Crystal & System & Theory & Remark & Result \\
\hline
N on O's site near the interface of amorphous Al2O3 on amorphous InGa3Zn2O8 & 0.7 Å into the amorphous Al2O3 from interface 1, at a site bonded to 3 Al & HISS & one site in one model; includes a wider rearrangement of the stack; not converged with the cell's size; an unsure charge correction; the same calculation in HSE06 missed its lab check & transition level above valence band of amorphous InGa3Zn2O8 (+5/+4) 1.86 eV; transition level above valence band of amorphous InGa3Zn2O8 (+4/+1) 2.01 eV \\
substitutional N on an O site near the amorphous HfO$_{2}$/amorphous InGa$_{3}$Zn$_{2}$O$_{8}$ interface & a-HfO$_{2}$ side, 5.5 Å from interface 1, site with 4 Hf nearest neighbors & DFT-r2SCAN & one site in one model; a metastable level in HSE06; includes a wider rearrangement of the stack; not converged with the cell's size; the same calculation in HSE06 missed its lab check & transition level above valence band of amorphous InGa3Zn2O8 (+4/+3) 1.56 eV \\